DFT results

With PBE+D3(BJ), we obtain for a nanosheet of Bi2 Se3 (2L, parallel orientation, Se eclipsing Se) a bilayer E$_{bind}$ per unit area of 0.221 J/m2.